DFT results

amorphous SiO2 after drying, with exposed, strained Si and a free OH coverage of 1.4 per nm², MoO2Cl2 adsorbed on a full inhibitor layer of butanethiol (bound by BuSH → C4H9S* + H*; 0.7 per nm²), supercell area of 1.45 nm²; transition-state theory on r2SCAN+rVV10 (remark: not checked against measurements; one patch of a glass that a learned potential made; the slab has a lower form; with estimated vibrations); activation energy of non-dissociative desorption at 400 °C (Arrhenius) 0.59 eV; log10 of the frequency factor for molecular desorption in s⁻¹ at 400 °C 16.4; log10 of the molecular desorption rate constant in s⁻¹ at 250 °C 10.7; log10 of the molecular desorption rate constant in s⁻¹ at 400 °C 12.0; log10 of the molecular desorption rate constant in s⁻¹ at 550 °C 12.8